DFT results

At the r2SCAN on HSE06 geometries level, the nitrogen–titanium complex (N_O–Ti_In) in bixbyite In2O3 (space group Ia-3, #206) (charge +3, spin 1/2, on the In site with 6 O at a mean 2.19 Å, about C1 symmetry, nucleus: In with 5 O at 2.10 to 2.16 Å, 3.53 Å from the atom with the most spin) (remark: the isotropic part lacks core polarization) shows a ¹¹⁵In isotropic hyperfine constant of 7.82 MHz and a ¹¹⁵In dipolar hyperfine coupling T (A∥ = A_iso + 2T) of 2.42 MHz.
At the r2SCAN+rVV10 level, monoclinic Hf0.5Zr0.5O2, space group P21/c, with La on 12.5% and Mo on 6.25% of cation sites (stress-free, one quasi-random Hf13Zr13La4Mo2O64 cell) (remark: the monoclinic phase is strongly distorted) shows a mean Born effective charge on La atoms of 4.31 e, a mean Born effective charge on Hf atoms of 5.29 e, a mean Born effective charge on Zr atoms of 5.34 e, a mean Born effective charge on Mo atoms of 6.91 e and a mean Born effective charge on O atoms of -2.65 e.
At the HSE level, the aluminum–chlorine complex (Al_Zr–Cl_O) in m-ZrO2 (charge +1, spin 1/2, on the O site with 3 Zr at a mean 2.09 Å, about C1 symmetry, nucleus: Al with 5 O at 1.81 to 2.04 Å and 1 Cl at 2.31 Å, part of the defect, 3.16 Å from the atom with the most spin) (remark: this charge is never the stable one; the isotropic part lacks core polarization) shows a smallest-magnitude principal component of A(²⁷Al) of 0.28 MHz, an intermediate-magnitude principal value of the ²⁷Al hyperfine tensor of 0.47 MHz and a principal ²⁷Al hyperfine coupling of largest magnitude of 2.16 MHz.
According to r²SCAN, a self-supporting film (orientation (11-20), thickness 0.61 nm) of Al3Cu2 (space group P-3m1, #164) (3 atomic layers, 300 K, current along [0001]) (remark: not checked against measurements) has a width-normalized ballistic conductance of 4.40 G₀/nm, a G_ballistic/A of 0.555 ×10¹⁵ S/m², a ratio of ballistic conductance per cross-sectional area to that of the bulk of 1.04 and a conductivity relative to bulk at the same constant relaxation time of 0.881.
At the PBEsol ΔSCF on r2SCAN+rVV10 geometries level, a surface Co atom (bonded to 9 Co, and to C of the adsorbate; 0.1 Å above the adsorbate-free surface's top heavy atom; one of 2 alike) beside the adsorbed product of the step Co(C5H5)(CO)* → Co(C5H5)* + CO* (earlier: CoCp(CO)2 dissociates at its bond to CO) on uncovered (0001) face of cobalt (coverage 1.19 per nm²) (remark: its lab check passed, but had no case like this; the product may have lower forms; about the mean of a spin-split line) shows a XPS chemical shift of Co 2p3/2 from the substrate component of 0.35 eV.
At the rev-vdW-DF2 level, an ordered monolayer of the amine C4H11N (R-NH2 → RNH2*, R = butyl) on bare Re(0001) (3.81 molecules per nm², 1 per cell) (remark: this kind of calculation missed its lab check) shows a monolayer height, measured from the uncoated surface's highest atom to the molecules' highest atom with H omitted of 5.5 Å.
According to PBEsol ΔSCF on r2SCAN+rVV10 geometries, a C atom (bonded to H, N and C; one of 2 alike) of intact adsorbed pyridine on aminated monoclinic HfO2(001), with 3.8 bridging NH2 and 3.8 bridging OH per nm² (coverage 0.95 per nm²) (remark: not checked against measurements; the surface is metastable, as it has a lower form; less sure, as electrons probably drifted into a level that the hole pulls down) has a C 1s chemical shift relative to C bonded to H, N and another C in gas-phase pyridine of -0.83 eV.
At the r²SCAN level, Cu on Zn's site next to a vacancy of O in wurtzite ZnO (space group P63mc) (net spin 1 μB at charge +2 and 0 μB at charge +1) (remark: this method missed its lab check) shows a (2+/+) double donor level above the valence band of 0.65 eV and a (2+/+) double donor level below the conduction band of 0.61 eV.
At the r2SCAN on r2SCAN+rVV10 geometries level, a Si atom (bonded to 2 Cl, and to 2 Si and 2 Ti of the surface) of intact adsorbed SiCl2 on bare C54-TiSi2(001) (coverage 0.64 per nm²) (remark: the thin slab distorts; the surface is metastable, as it has a lower form; at best metastable, as a reacted form is lower) shows a ground-state q_Bader(Si) of 0.68 e, a net Bader charge of the core-ionized silicon atom, core-hole charge included of -0.51 e and an adsorbate's uptake of Bader electrons in response to core ionisation (overstates the charge transfer) of 1.78.
At the PBEsol ΔSCF on r2SCAN geometries level, the oxygen–hydrogen complex (O_As–H_i) in zinc-blende AlAs (space group F-43m, #216) (charge +2, atom: As with 4 Al at 2.40 to 2.53 Å, 2.9 Å from the defect) (remark: such values missed their lab check; one k-point can split like atoms by about 0.3 eV) shows an As 3d core-level shift relative to the perfect crystal of 0.80 eV.
At the r²SCAN level, Zn2SnO4 (P4122) with Hf on 25% of the Sn sites (3.1×10²¹ cm⁻³) (periodic array of neutral dopants, at the undoped r2SCAN lattice, no spin-orbit coupling) (remark: not checked against measurements) shows a ratio of doped to pristine conduction band velocity where EF would lie with one electron per dopant, corrected for the array's zone folding of 1.02, a spectral weight of the unfolded conduction band at the hypothetical EF for n = N_dopant of 90 %, a Hf contribution to the conduction band at the energy reached by filling it with one electron per dopant of 1.7 % and a percentage contribution of the replaced atom to the undoped conduction band, at the level it would fill to if each dopant gave one electron of 5.5 %.
At the detailed balance with unit sticking on r2SCAN+rVV10//rev-vdW-DF2 level, CH3NCH2 adsorbed on Si-terminated Mo5Si3(110) (remark: the same calculation in rev-vdW-DF2 missed its lab check on binding energies) shows a log10 of the thermal desorption rate constant k_des in s⁻¹ at 200 °C of -6.8, a log10 of the thermal desorption rate constant k_des in s⁻¹ at 300 °C of -2.4 and a log10 of the thermal desorption rate constant k_des in s⁻¹ at 400 °C of 0.7.
At the r²SCAN level, an In atom (bonded to 5 O; 2.59 Å from the defect) at interstitial H (charge -1; as a hydroxyl; nearest metals Zn at 2.5 Å, Zn at 2.5 Å, In at 2.6 Å, In at 2.9 Å and In at 3.1 Å) in amorphous indium zinc oxide with an atomic In:Zn ratio of 1:1 (remark: not checked against measurements; a learned potential made the glass; it may ionize in a larger cell; metals trap two of the electrons, and in HSE06 such forms are almost never as stable as charge +1; includes a lasting rearrangement of the glass; without the cell's charged background, about 0.2 eV higher per unit of positive charge; with the core hole its sign may differ) shows a ΔEB(In 1s, initial state) with respect to the pristine-film In average of 0.13 eV and an initial-state In 1s core-level binding energy shift relative to the same atom in the defect-free structure of 0.16 eV.
According to r²SCAN, Al substituting for Si at the coincidence interface of tetragonal MoSi2(110) with Ta-terminated WC-type TaN(0001) (one solute atom per 0.71 nm², matched at 4:9 surface cells, rotated by 0.1°, TaN strained by 2.8% and 2.5%) (remark: not checked against measurements; an idealized interface, with no sites tried inside the TaN; the host has moments that may be an artifact; the conductor would break within itself first) has an E_seg^surf for solute left on TaN after separation (reference: substitutional site in bulk MoSi2, negative if bound) of 0.52 eV.
At the r²SCAN level, Re solute at the Σ5(210)[001] STGB in bcc W (substituting for W 0.3 Å from the boundary plane, one solute atom per 0.90 nm²) (remark: this method missed its lab check) shows a dopant or impurity segregation energy, bulk W substitutional site as zero (negative if trapped) of -0.57 eV.
At the HSE06 ΔSCF on r2SCAN+rVV10 geometries level, an O atom (bonded to C and Hf, and to Al of the surface) of intact adsorbed Hf(OtBu)4 on amorphous Al2O3 with 7.2 OH groups/nm² (coverage 0.45 per nm²) (remark: its lab check passed, but had no case like this; one small patch, and a learned potential made the glass; the surface is metastable, as it has a lower form; partly dissociated, with a bond stretched by over 18%; a bond of the surface opens) shows an O 1s core ionization energy (relative to the vacuum level of the surface with no adsorbate, calibrated using one experimental peak) of 536.32 eV and a XPS chemical shift of O 1s from the substrate component of 0.33 eV.